Simulation summary

a-InGaZnO4 (cooling rate 270 K/ps), O atom (bonded to 2 In and 1 Zn; to 3 In and 1 Zn without the defect; 2.72 Å from the defect) at interstitial H (charge -1; as a hydroxyl; nearest metals Zn at 2.5 Å, In at 2.5 Å, In at 2.7 Å, Zn at 2.7 Å and Zn at 2.8 Å) by DFT (r2SCAN) (remark: such values missed their lab check; a learned potential made the glass; the structure isn't a minimum in HSE06; it may ionize in a larger cell; metals trap two of the electrons, and in HSE06 such forms are almost never as stable as charge +1; includes a lasting rearrangement of the glass; the sign means little, as η is near 1) → ¹⁷O quadrupole coupling constant (C_Q) -2.79 MHz, electric-field-gradient (EFG) asymmetry η 0.97